Computed values

crystal & system & theory & remark & result \\
\hline
(101) surface of α-cristobalite SiO$_{2}$ with 4.9 single silanols per nm², after replacing 1.2 OH per nm² with Cl & 1.63 nm² cell & HSE06//r2SCAN+rVV10 & - & highest occupied level of the slab (relative to vacuum) -9.04 eV; lowest unoccupied level of the slab (relative to vacuum) -1.42 eV \\
amorphous Si3N4 with 4.3 NH2 and 4.3 NH per nm² & etch step (*N)3Si(NH2) + HCl(g) → (*N)3SiCl + NH3(g) (HCl replacing NH2), at the Si that starts bonded to N at 1.73, N at 1.73, N at 1.79 and N at 1.79 Å, whose 1.73 Å bond breaks, 1.16 nm² cell & r2SCAN+rVV10 & its edge-sharing tetrahedra may be unusually reactive; one patch of a glass that a learned potential made; one site of one small amorphous model; the surface is metastable, as it has a lower form & highest occupied level of the slab (after the step, with any gaseous product gone, relative to vacuum) -4.97 eV; lowest unoccupied level of the slab (after the step, with any gaseous product gone, relative to vacuum) -1.09 eV; change in the cell's outward dipole (after the step, with any gaseous product gone, from the surface before the step) -0.29 e Å \\
amorphous Al$_{2}$O$_{3}$ with 7.2 OH/nm² & full inhibitor layer of N,N-dimethylaniline (bound by PhNMe2 → PhNMe2*), 1.11 nm² cell, 0.9 molecules per nm² & r2SCAN+rVV10 & another form might fill its gaps; one patch of a glass that a learned potential made; the slab has a lower form; this layer may not form & highest occupied level of the slab (relative to vacuum) -6.12 eV; lowest unoccupied level of the slab (relative to vacuum) -1.51 eV \\
hydroxylated monoclinic ZrO$_{2}$($\bar{1}$11) facet bearing 4.5 bridging OH groups per square nanometer & full inhibitor layer of acetylacetone (enol) (bound by Hacac + OH* → C5H7O2* + H2O), 1.33 nm² cell, 3.0 molecules per nm² & r2SCAN+rVV10 & - & highest occupied level of the slab (relative to vacuum) -4.96 eV; lowest unoccupied level of the slab (relative to vacuum) -1.75 eV \\
Si$_{0.5}$Ge$_{0.5}$(100)-(2×1), with one H on each dimer atom, after replacing 4.9 H per nm² by Cl & 1.23 nm² cell & r2SCAN+rVV10 & one random arrangement of the alloy; this method missed its lab check on level shifts & highest occupied level of the slab (relative to vacuum) -6.00 eV; lowest unoccupied level of the slab (relative to vacuum) -4.68 eV \\
GaN(10$\bar{1}$0) with all top-layer Ga and N atoms singly terminated by OH and H, respectively & etch step *NH + HF(g) → F (on 1 H) + *NH-H (HF splitting its H-F bond), 0.99 nm² cell & r2SCAN+rVV10 & - & highest occupied level of the slab (before the step, relative to vacuum) -6.52 eV; lowest unoccupied level of the slab (before the step, relative to vacuum) -3.64 eV \\
fluorinated β-Ga2O3(010), with 2.9 terminal F and 8.7 bridging F per nm² & etch step HF(g) → F (on 1 Ga) + H (on 1 O) (HF splitting its H-F bond, starting over Ga and O), 1.37 nm² cell & r2SCAN+rVV10 & the surface is metastable, as it has a lower form & highest occupied level of the slab (before the step, relative to vacuum) -8.95 eV; lowest unoccupied level of the slab (before the step, relative to vacuum) -5.68 eV; change in the cell's outward dipole (at the transition state, from the surface before the step) -0.03 e Å \\
4H-SiC(000-1), with one H on each top C atom & etch step (*Si)3CH + H2O(g) → (*Si)3C(OH) + H2(g) (H2O replacing H), 0.98 nm² cell & r2SCAN+rVV10 & on the hexagonally stacked one of this polytype's two terraces & highest occupied level of the slab (after the step, with any gaseous product gone, relative to vacuum) -4.31 eV; lowest unoccupied level of the slab (after the step, with any gaseous product gone, relative to vacuum) -1.44 eV; change in the cell's outward dipole (after the step, with any gaseous product gone, from the surface before the step) -0.14 e Å \\
hydrogen-passivated Si(100)-2×1 surface with one hydrogen atom on each dimer atom & etch step F2(g) → F (on a further Si) + F (on the site's own Si), with the surface's Si-Si (the named bond) parted (the first reaction of F2 near the Si-Si back bond of (*O)(*Si)(*SiH)SiH; O inserted in one of its back bonds), 1.18 nm² cell & r2SCAN+rVV10 & its k-points omit Γ, so the gap may be too wide & highest occupied level of the slab (before the step, relative to vacuum) -5.34 eV; lowest unoccupied level of the slab (before the step, relative to vacuum) -3.49 eV \\
anatase TiO$_{2}$(101) after O-to-Cl exchange of 5.2 O atoms/nm² (2 Cl per O removed), starting from the clean surface & 1.16 nm² cell & HSE06//r2SCAN+rVV10 & - & highest occupied level of the slab (relative to vacuum) -8.74 eV; lowest unoccupied level of the slab (relative to vacuum) -6.08 eV \\
(0001) surface of wurtzite CoO bearing 5.7 bridging OH groups per square nanometre, representing cobalt native oxide & full inhibitor layer of (dimethylamino)trimethylsilane (bound by SiMe3(NMe2) + H* → SiC3H9* + C2H7N), 1.40 nm² cell, 2.8 molecules per nm² & r2SCAN+rVV10 & this layer may not form & highest occupied level of the slab (relative to vacuum) -3.50 eV; lowest unoccupied level of the slab (relative to vacuum) -2.49 eV \\
(111) CdF$_{2}$ & 1.50 nm² cell & HSE06-D3(BJ)//r2SCAN+rVV10 & - & highest occupied level of the slab (relative to vacuum) -9.58 eV; lowest unoccupied level of the slab (relative to vacuum) -4.19 eV \\